First-principles data

Q: What does DFT (r2SCAN) give for Y3MnCo8 (No. 166)?
A: The largest atomic moment is 3.25 μB, the magnetisation is 0.90 T, the size of the spin polarisation at Fermi level is 63 % and the lead of parallel spins over the best other order is 63 meV per magnetic atom.

Task: estimate the r2SCAN's bands fitted to HSE06's (with spin-orbit coupling) result for CdAlSbTe (No. 160) (temperature: 900, bands: hse06, doping: 20).
Answer: band gap of the bands used, in HSE06 with spin-orbit coupling, negative for an overlap 1.44 eV

Task: estimate the hybrid DFT (HSE06) result for ordered ZnTe0.25S0.75 (No. 31).
Answer: calculated band gap 2.91 eV

Q: What does hybrid DFT (HSE06) give for KCa2LaF8 (No. 139)?
A: The calculated least direct gap is 8.98 eV and the calculated band gap with spin-orbit coupling is 8.98 eV.

Task: estimate the DFT (r2SCAN) result for Y2Pt3Ge5 (No. 36).
Answer: coherence length without defects in r2SCAN 640 nm, London penetration depth without defects in r2SCAN 101 nm, product of λ and the phonons' mean square energy in r2SCAN 84 meV² and logarithmic mean energy of the phonons that couple in r2SCAN 10.6 meV

Task: estimate the DFT (r2SCAN) result for DyAlGe (Cmcm).
Answer: phonon-limited resistivity at 300 K along the best direction in r2SCAN, with any correction for spin-orbit coupling 14.71 μΩ cm

Q: What does HSE06+D3 give for Ag2InGaSe4 (I-4)?
A: The volume is 25.4 Å³ per atom.

Q: What does r2SCAN+rVV10, from the optical spectrum give for Ba4LaO5 (I4)?
A: The plasma energy of the free electrons is 2.89 eV.

Q: What does r2SCAN+rVV10 give for Ba3In2P4 (C2/c)?
A: The volume is 29.9 Å³ per atom.

Task: estimate the DFT (r2SCAN) result for a (112)-oriented surface of Sc2CuGa8 (No. 123).
Answer: work function 4.24 eV

Q: What does DFT (r2SCAN) give for the (101) surface of Cr8Rh (I4/mmm)?
A: The surface energy is 2.36 J/m².

Q: What does r2SCAN+U give for NiGe(BO3)2 (No. 148) (remark: without scattering by spins)?
A: The lattice thermal conductivity along a at 300 K by the Boltzmann equation in r2SCAN+U is 23.83 W/(m K), the lattice thermal conductivity along b at 300 K by the Boltzmann equation in r2SCAN+U is 23.83 W/(m K), the lattice thermal conductivity along c at 300 K by the Boltzmann equation in r2SCAN+U is 17.50 W/(m K), the lattice thermal conductivity in its best direction at 300 K by the Boltzmann equation in r2SCAN+U is 23.83 W/(m K) and the mean lattice thermal conductivity with one isotope of each element at 300 K by the Boltzmann equation in r2SCAN+U is 22.50 W/(m K).